{"formula": "tetragonal intermetallic TiZn (101) surface", "sg": "P4/mmm, tetragonal", "case": "4.5 Å thick film", "xc": "HSE06", "work function [eV]": 4.19}
{"formula": "monoclinic TiMnSe4 (titanium manganese selenide)", "sg": "C2/m, monoclinic", "case": "2D form, thickness 1 layer", "xc": "vdW-DF", "work function [eV]": 5.41}